First-principles data

Ta2O5 (Cmmm), -1.6% biaxial strain in the (001) plane
functional: PET-OMAD-S (machine-learned potential)
lowest zone-centre optic mode frequency (negative when imaginary): -45.36 1/cm

monoclinic Cd7HgSe8 (Cm)
functional: SevenNet-0 (machine-learned potential)
lowest zone-centre optic mode frequency (negative when imaginary): 27.33 1/cm

trigonal CCdSeZr (P3m1)
functional: PET-OMAD-S+D3(BJ) (machine-learned potential)
lowest zone-centre optic mode frequency (negative when imaginary): 64.44 1/cm

ferroelectric LiO3Ta, under biaxial strain of +2.4% in the (0001) plane, other dimensions fixed
functional: PBEsol
lowest zone-centre optic mode frequency (negative when imaginary): 129.4 1/cm

hexagonal BN2Sc (P-6m2)
functional: LDA
remark: doubtful: it relaxed to a cell whose proportions differ from the given one's by over 8%
lowest zone-centre optic mode frequency (negative when imaginary): -470.0 1/cm

Y5InN6 (P2/m)
functional: PBEsol
lowest zone-centre optic mode frequency (negative when imaginary): 90.50 1/cm

KLaTi2O6 (P4/mmm)
functional: PBE
lowest zone-centre optic mode frequency (negative when imaginary): -112.6 1/cm

tetragonal AlAs2Tl (P4/mmm), at p = 1.5 GPa
functional: revPBE
lowest zone-centre optic mode frequency (negative when imaginary): 22.26 1/cm

monoclinic AgAsO2 (C2/m)
functional: SevenNet-0 (machine-learned potential)
lowest zone-centre optic mode frequency (negative when imaginary): 36.41 1/cm

rhombohedral Hg5STe4 (R3m)
functional: Stillinger-Weber (force field)
lowest zone-centre optic mode frequency (negative when imaginary): 22.14 1/cm

monoclinic GeHf2N4 (Pm)
functional: SevenNet-0 (machine-learned potential)
lowest zone-centre optic mode frequency (negative when imaginary): 59.82 1/cm

trigonal AsClMg2 (P3m1)
functional: r2SCAN+D3(BJ)
lowest zone-centre optic mode frequency (negative when imaginary): 79.30 1/cm